{"compound": "Nb4Co4Si3Ge", "space_group": "P-43m, No. 215", "method": "MACE-MPA-0 (machine-learned potential)", "GH [GPa]": 82.91, "modulus of elasticity (Hill average) [GPa]": 218.2, "maximum zone-centre vibrational frequency of the computational cell [cm-1]": 299.0, "alloy formation enthalpy from the F-43m parent compounds NbCoGe and NbCoSi [meV atom⁻¹]": 2.752, "Poisson's ratio (Voigt–Reuss–Hill average)": 0.316, "longitudinal sound velocity vl (polycrystalline) [km s⁻¹]": 6.694}
{"compound": "ramsdellite TiO2", "space_group": "Pnma", "system": "Au substituting for Ti, 1 in 8", "method": "AK13", "net magnetic moment of the simulation cell (spin only) [μ_B]": 1, "highest spin moment of any atom [μ_B]": 0.365}
{"compound": "Sc4Ru3Ga", "space_group": "R-3m", "method": "SevenNet-l3i5 (machine-learned potential)", "GH [GPa]": 27.78, "modulus of elasticity (Hill average) [GPa]": 77.78, "stiffness matrix element C11 [GPa]": 162.3, "stiffness matrix element C12 [GPa]": 113.3, "stiffness matrix element C13 [GPa]": 112.1, "stiffness matrix element C33 [GPa]": 168.5}
{"compound": "HfTi4Te10", "space_group": "P-3m1, No. 164", "system": "neutral Ti-site vacancy (V_{Ti}) (site 1 of 2), 45-atom cell", "method": "r²SCAN+D3(BJ)", "density of states within about 0.4 eV of the Fermi energy [states/eV per atom]": 0.481}
{"compound": "RbLiTeCl6(11-20) surface", "space_group": "P312, No. 149", "system": "9.9 Å film", "method": "PBEsol", "ionization potential (IP) [eV]": 6.5}
{"compound": "PtSi2", "space_group": "Pnnm, No. 58", "system": "Bi dopant on a Si site (Bi_{Si}), 1 in 16", "method": "r²SCAN-L", "density of states within about 0.4 eV of the Fermi energy [states/eV per atom]": 0.346}
{"compound": "YAgSe2(001) surface", "space_group": "P212121, No. 19", "system": "6.8 Å film", "method": "r2SCAN", "electron affinity (EA) [eV]": 3.9}
{"compound": "CaAlSiH", "space_group": "P3m1, No. 156", "method": "HSE06", "calculated Eg^dir [eV]": 1.704}